DFT results

Formula; Space group; Theory; Remark; Result; experimental value
FrLiHgSe2; I-4m2, tetragonal; PET-MAD-S 1.6 (machine-learned potential); -; "polycrystalline shear modulus in the Voigt-Reuss-Hill approximation 15.02 GPa; polycrystalline Young's modulus (Hill) 37.46 GPa; c11 49.20 GPa; c12 8.67 GPa; c13 15.01 GPa; c33 46.89 GPa"; -
Ca2IrRhSi2; P21/m, monoclinic; MACE-MPA-0 (machine-learned potential); -; "polycrystalline shear modulus in the Voigt-Reuss-Hill approximation 44.76 GPa; polycrystalline Young's modulus (Hill) 113.2 GPa; highest zone-center phonon frequency of the computed cell 319.6 1/cm; Poisson's ratio from the Hill-averaged bulk and shear moduli 0.265; longitudinal sound velocity vl (polycrystalline) 4.836 km/s; polycrystalline shear wave velocity 2.736 km/s"; -
Sc5Al3Ir4Co2Ni2; Pm; SevenNet-0 (machine-learned potential); -; "polycrystalline shear modulus in the Voigt-Reuss-Hill approximation 26.80 GPa; polycrystalline Young's modulus (Hill) 76.23 GPa; highest zone-center phonon frequency of the computed cell 282.6 1/cm; Poisson's ratio from the Hill-averaged bulk and shear moduli 0.422; longitudinal sound velocity vl (polycrystalline) 4.688 km/s; polycrystalline shear wave velocity 1.720 km/s"; -
α-PbO2-type GeO2; Pbcn; DFT-r2SCAN; -; "polycrystalline shear modulus in the Voigt-Reuss-Hill approximation 145.4 GPa; polycrystalline Young's modulus (Hill) 367.6 GPa; Poisson's ratio from the Hill-averaged bulk and shear moduli 0.264; longitudinal sound velocity vl (polycrystalline) 8.475 km/s; polycrystalline shear wave velocity 4.798 km/s; Debye temperature derived from elastic moduli 759.0 K"; "GeO2 (amorphous): Poisson's ratio 0.21, longitudinal speed of sound 3.61 km/s (290 K); GeO2 (amorphous, vitreous): shear modulus 18.1 GPa (298 K), Young's modulus 43.3 GPa (298 K); GeO2 (rutile, P42/mnm): transverse speed of sound 4.9 km/s (298 K), Debye temperature 773.3 K (293 K, from elastic constants, Hill average of single-crystal elastic constants, ultrasonic pulse)"
Al5AsTe4; Immm, orthorhombic; PET-OMAD-S (machine-learned potential); -; "polycrystalline shear modulus in the Voigt-Reuss-Hill approximation 32.02 GPa; polycrystalline Young's modulus (Hill) 81.15 GPa; highest zone-center phonon frequency of the computed cell 251.9 1/cm; Poisson's ratio from the Hill-averaged bulk and shear moduli 0.267; longitudinal sound velocity vl (polycrystalline) 4.381 km/s; polycrystalline shear wave velocity 2.470 km/s"; -
In6AlGa3P10; C2, monoclinic; SevenNet-0 (machine-learned potential); -; "polycrystalline shear modulus in the Voigt-Reuss-Hill approximation 28.24 GPa; polycrystalline Young's modulus (Hill) 73.64 GPa; highest zone-center phonon frequency of the computed cell 361.1 1/cm; formation energy referenced to the I-4m2 phases of In3Ga2P5 and In3Al2P5 -0.936 meV/atom; Poisson's ratio from the Hill-averaged bulk and shear moduli 0.304; Vickers hardness predicted by an empirical model 4.264 GPa"; -
Al3GaNPAs2; Cm, monoclinic; GFN1-xTB (tight binding); -; "polycrystalline shear modulus in the Voigt-Reuss-Hill approximation 34.55 GPa; polycrystalline Young's modulus (Hill) 89.22 GPa; formation energy referenced to the I-42m phases of Ga4NPAs2 and Al4NPAs2 -35.40 meV/atom; Poisson's ratio from the Hill-averaged bulk and shear moduli 0.291; Vickers hardness predicted by an empirical model 5.217 GPa; longitudinal sound velocity vl (polycrystalline) 5.574 km/s"; -
InGa2B2P5; R3m, rhombohedral; PET-OMAD-S+D3(BJ) (machine-learned potential); -; "polycrystalline shear modulus in the Voigt-Reuss-Hill approximation 52.56 GPa; polycrystalline Young's modulus (Hill) 133.6 GPa; c11 154.7 GPa; c12 55.94 GPa; c13 58.38 GPa; c33 235.7 GPa"; -
Zn3HgSe2Te2; Cm, monoclinic; PET-OMAD-S (machine-learned potential); -; "polycrystalline shear modulus in the Voigt-Reuss-Hill approximation 21.21 GPa; polycrystalline Young's modulus (Hill) 55.91 GPa; highest zone-center phonon frequency of the computed cell 213.9 1/cm; formation energy referenced to the I-42m phases of Hg2SeTe and Zn2SeTe 7.496 meV/atom; Poisson's ratio from the Hill-averaged bulk and shear moduli 0.318; longitudinal sound velocity vl (polycrystalline) 3.542 km/s"; -
Li2BaGeO4; I-42m, tetragonal; DFT-PBEsol; -; "polycrystalline shear modulus in the Voigt-Reuss-Hill approximation 35.39 GPa; polycrystalline Young's modulus (Hill) 92.99 GPa; c11 139.2 GPa; c12 66.01 GPa; c13 57.20 GPa"; -
Ba2TiSnO6; P4/mmm; SevenNet-l3i5+D3(BJ) (machine-learned potential); -; "polycrystalline shear modulus in the Voigt-Reuss-Hill approximation 99.22 GPa; polycrystalline Young's modulus (Hill) 245.5 GPa; c11 296.5 GPa; c12 85.59 GPa; c13 90.74 GPa; c33 274.6 GPa"; -
BaSrAgBi; F-43m, cubic; PET-OMat-S (machine-learned potential); -; "polycrystalline shear modulus in the Voigt-Reuss-Hill approximation 16.02 GPa; polycrystalline Young's modulus (Hill) 40.44 GPa; c11 54.63 GPa; c12 15.17 GPa; c44 13.94 GPa; Poisson's ratio from the Hill-averaged bulk and shear moduli 0.262"; -
Cu2InSi; P21/m, monoclinic; MACE-MPA-0 (machine-learned potential); -; "polycrystalline shear modulus in the Voigt-Reuss-Hill approximation 22.43 GPa; polycrystalline Young's modulus (Hill) 61.45 GPa; Poisson's ratio from the Hill-averaged bulk and shear moduli 0.370; longitudinal sound velocity vl (polycrystalline) 3.978 km/s; polycrystalline shear wave velocity 1.808 km/s; Debye temperature derived from elastic moduli 239.2 K"; -
Cs2MgCdSb2; P-4m2; DFT-r2SCAN; -; "polycrystalline shear modulus in the Voigt-Reuss-Hill approximation 11.46 GPa; polycrystalline Young's modulus (Hill) 28.70 GPa; c11 45.71 GPa; c12 7.19 GPa; c13 11.41 GPa; c33 26.06 GPa"; -
Pt8Si; I4/mmm, tetragonal; PET-MAD-S 1.6 (machine-learned potential); -; "polycrystalline shear modulus in the Voigt-Reuss-Hill approximation 23.58 GPa; polycrystalline Young's modulus (Hill) 68.32 GPa; c11 262.7 GPa; c12 178.9 GPa; c13 221.1 GPa; c33 239.8 GPa"; -
ScNbP; Pnma; PET-OMat-S (machine-learned potential); -; "polycrystalline shear modulus in the Voigt-Reuss-Hill approximation 80.69 GPa; polycrystalline Young's modulus (Hill) 202.8 GPa; Poisson's ratio from the Hill-averaged bulk and shear moduli 0.257; longitudinal sound velocity vl (polycrystalline) 6.742 km/s; polycrystalline shear wave velocity 3.856 km/s; Debye temperature derived from elastic moduli 493.9 K"; -
TaNb6Mo2; C2/m, monoclinic; PET-OMat-S (machine-learned potential); -; "polycrystalline shear modulus in the Voigt-Reuss-Hill approximation 32.19 GPa; polycrystalline Young's modulus (Hill) 91.36 GPa; Poisson's ratio from the Hill-averaged bulk and shear moduli 0.419; longitudinal sound velocity vl (polycrystalline) 4.880 km/s; polycrystalline shear wave velocity 1.820 km/s; Debye temperature derived from elastic moduli 236.1 K"; -
FeCo9; P-6m2, hexagonal; PET-OMat-S (machine-learned potential); -; "polycrystalline shear modulus in the Voigt-Reuss-Hill approximation 85.72 GPa; polycrystalline Young's modulus (Hill) 211.4 GPa; c11 269.3 GPa; c12 101.4 GPa; c13 46.52 GPa; c33 264.8 GPa"; -
Ti2NbCo3; Imma; PET-OMat-S (machine-learned potential); -; "polycrystalline shear modulus in the Voigt-Reuss-Hill approximation 60.23 GPa; polycrystalline Young's modulus (Hill) 162.3 GPa; Poisson's ratio from the Hill-averaged bulk and shear moduli 0.347; longitudinal sound velocity vl (polycrystalline) 5.840 km/s; polycrystalline shear wave velocity 2.825 km/s; Debye temperature derived from elastic moduli 397.9 K"; -
HfIrSn; F-43m, cubic; PET-OMat-S (machine-learned potential); -; "polycrystalline shear modulus in the Voigt-Reuss-Hill approximation 19.18 GPa; polycrystalline Young's modulus (Hill) 54.98 GPa; c11 183.5 GPa; c12 113.5 GPa; c44 12.53 GPa; Poisson's ratio from the Hill-averaged bulk and shear moduli 0.433"; -
Ru4Pd2Ni2Si7Ge; Cm; PET-OMat-S (machine-learned potential); -; "polycrystalline shear modulus in the Voigt-Reuss-Hill approximation 80.15 GPa; polycrystalline Young's modulus (Hill) 207.7 GPa; highest zone-center phonon frequency of the computed cell 419.1 1/cm; formation energy referenced to the Pm phases of Ru2PdNiGe4 and Ru2PdNiSi4 6.418 meV/atom; Poisson's ratio from the Hill-averaged bulk and shear moduli 0.296; longitudinal sound velocity vl (polycrystalline) 6.052 km/s"; -
InGaB2As4; P1, triclinic; SevenNet-0 (machine-learned potential); -; "polycrystalline shear modulus in the Voigt-Reuss-Hill approximation 25.08 GPa; polycrystalline Young's modulus (Hill) 67.70 GPa; Poisson's ratio from the Hill-averaged bulk and shear moduli 0.350; Vickers hardness predicted by an empirical model 3.787 GPa; longitudinal sound velocity vl (polycrystalline) 4.443 km/s; polycrystalline shear wave velocity 2.135 km/s"; -
TiCrCo10; P1, triclinic; PET-OMat-S (machine-learned potential); -; "polycrystalline shear modulus in the Voigt-Reuss-Hill approximation 79.36 GPa; polycrystalline Young's modulus (Hill) 205.3 GPa; highest zone-center phonon frequency of the computed cell 318.0 1/cm; formation energy referenced to the Cm phases of CrCo5 and TiCo5 -3.009 meV/atom; Poisson's ratio from the Hill-averaged bulk and shear moduli 0.294; longitudinal sound velocity vl (polycrystalline) 5.626 km/s"; -
BaIrSbO6; P312, trigonal; MACE-MPA-0 (machine-learned potential); -; "polycrystalline shear modulus in the Voigt-Reuss-Hill approximation 31.43 GPa; polycrystalline Young's modulus (Hill) 83.58 GPa; c11 153.6 GPa; c12 84.43 GPa; c13 46.56 GPa; c33 103.7 GPa"; -
Sn3P2Se6; P-3, trigonal; DFT-PBEsol; -; "polycrystalline shear modulus in the Voigt-Reuss-Hill approximation 9.80 GPa; polycrystalline Young's modulus (Hill) 27.06 GPa; c11 49.81 GPa; c12 33.78 GPa; c13 27.91 GPa; c33 61.41 GPa"; -
Cu2Ni5; C2/m, monoclinic; EAM (force field); -; "polycrystalline shear modulus in the Voigt-Reuss-Hill approximation 80.93 GPa; polycrystalline Young's modulus (Hill) 208.8 GPa; highest zone-center phonon frequency of the computed cell 289.4 1/cm; Poisson's ratio from the Hill-averaged bulk and shear moduli 0.290; longitudinal sound velocity vl (polycrystalline) 5.531 km/s; polycrystalline shear wave velocity 3.008 km/s"; -
Mn2CoNi; I-4m2, tetragonal; PET-OMat-S (machine-learned potential); -; "polycrystalline shear modulus in the Voigt-Reuss-Hill approximation 97.45 GPa; polycrystalline Young's modulus (Hill) 236.0 GPa; c11 242.4 GPa; c12 131.9 GPa; c13 88.86 GPa; c33 162.8 GPa"; -
NiAs-type AlAs; P63/mmc, hexagonal; DFT-PBEsol; -; "polycrystalline shear modulus in the Voigt-Reuss-Hill approximation 39.68 GPa; polycrystalline Young's modulus (Hill) 103.8 GPa; c11 145.3 GPa; c12 61.73 GPa; c13 60.92 GPa; c33 154.8 GPa"; AlAs (F-43m): shear modulus 42.4 GPa, Young's modulus 116 GPa
antiperovskite Na3SeH; -; PBEsol+D3(BJ); -; "polycrystalline shear modulus in the Voigt-Reuss-Hill approximation 26.77 GPa; polycrystalline Young's modulus (Hill) 63.59 GPa; c11 72.11 GPa; c12 14.87 GPa; c44 25.60 GPa; Poisson's ratio from the Hill-averaged bulk and shear moduli 0.188"; -
Ba2Sn3O8; C2/m; MACE-MPA-0 (machine-learned potential); -; "polycrystalline shear modulus in the Voigt-Reuss-Hill approximation 34.03 GPa; polycrystalline Young's modulus (Hill) 90.87 GPa; Poisson's ratio from the Hill-averaged bulk and shear moduli 0.335; longitudinal sound velocity vl (polycrystalline) 4.874 km/s; polycrystalline shear wave velocity 2.426 km/s; Debye temperature derived from elastic moduli 316.7 K"; -
Mn4Ga4Al3In; Imm2, orthorhombic; DFT-r2SCAN; doubtful; "polycrystalline shear modulus in the Voigt-Reuss-Hill approximation 57.12 GPa; polycrystalline Young's modulus (Hill) 139.3 GPa; highest zone-center phonon frequency of the computed cell 366.0 1/cm; formation energy referenced to the Amm2 phases of MnGaAl and MnGaIn 20.56 meV/atom; Poisson's ratio from the Hill-averaged bulk and shear moduli 0.220; longitudinal sound velocity vl (polycrystalline) 5.301 km/s"; -
SrPtPoO6; P312, trigonal; PET-MAD-S 1.6 (machine-learned potential); -; "polycrystalline shear modulus in the Voigt-Reuss-Hill approximation 42.54 GPa; polycrystalline Young's modulus (Hill) 111.4 GPa; c11 204.1 GPa; c12 109.8 GPa; c13 58.78 GPa; c33 100.3 GPa"; -